Calculated properties

Formula  Space group  Method  Bulk modulus B [GPa]
ordered Ta₀.₅Nb₀.₅N  P6̄m2, no. 187  PBEsol  353